First-principles data

When orthorhombic KBa2USe5 (Immm, no. 71) is calculated with r²SCAN+rVV10, the largest spin magnetic moment in an atom-centered sphere is 1.28 μ_B.

We ran r²SCAN+rVV10 on Ni5GeSe2 (I4/mmm) and found that its largest spin magnetic moment in an atom-centered sphere is 0.27 μ_B.

When hexagonal EuGaGe (P63/mmc, no. 194) is calculated with r²SCAN, the largest spin magnetic moment in an atom-centered sphere is 6.80 μ_B and the min E(other magnetic orders) − min E(altermagnetic orders) is -10 meV per magnetic atom.

When monoclinic V5Fe2 (C2/m, no. 12) is calculated with r²SCAN, the largest spin magnetic moment in an atom-centered sphere is 1.98 μ_B.